DFT results

## potassium tin phosphide KSnP (P-3m1)
hybrid DFT (HSE06) results
theoretical band gap: 1.30 eV

## rubidium potassium silver fluoride RbKAgF6 (Cm)
constrained RPA (on PBEsol's bands without spin) results
repulsion U in the frontier d bands by constrained RPA: 4.3 eV
Hund's coupling J in the frontier d bands by constrained RPA: 0.40 eV
ratio U/W of the frontier d bands by constrained RPA: 6.31
ratio of the cost of moving an electron between two ions to its orbitals' spread by hopping: 8.74

## rubidium vanadium bromide Rb3V2Br9 (P6_3/mmc)
r²SCAN+U+rVV10 results
energy of formation: -1.50 eV/atom

## YCu3Al4O12 (Im-3)
DFT (r2SCAN) results
density: 5.36 g/cm³
cohesive energy: 5.61 eV/atom